DFT results

According to v2-sregTM, a monoclinic Ca2Sr5(001) slab (C2/c) (10.6 Å film) has an electronic density of states near the Fermi level (within about 0.2 eV) of 1.515 states/eV per atom.
According to SevenNet-0+D3(BJ) (machine-learned potential), As4O2SeS3 (Cm) has a Γ-point frequency of the computational cell's topmost phonon branch of 623.2 1/cm.